Calculated properties

| crystal | system | method | remark | log10 of the rate constant from the adsorbed state in s⁻¹ at 250 °C |
|---|---|---|---|---|
| Cu2O(100) with 5.6 bridging OH per nm² (a model of copper's native oxide) | reaction O-H* + HfCp(OMe)3 → O-Hf(OMe)3* + CpH (HfCp(OMe)3 = (cyclopentadienyl)trimethoxohafnium), 1.43 nm² cell, gas at 10 Pa | transition-state theory on optB88-vdW//r2SCAN+rVV10 | r2SCAN+rVV10 missed its lab check on sticking probabilities; with estimated vibrations | 6.6 |